| formula | symmetry | case | method | density of states within about 0.2 eV of the Fermi level [states/eV per atom] | spin polarisation near the Fermi level [%] | largest spin moment on one atom [μB] | energy relative to the unstrained cell [meV/atom] | mean in-plane stress, positive in tension [GPa] |
|---|---|---|---|---|---|---|---|---|
| Ni2CoFe | Pmm2 | under biaxial strain of -3% in the (001) plane, other dimensions fixed | DFT (PBEsol) | 0.698 | -52.64 | 2.673 | 34.41 | -17.52 |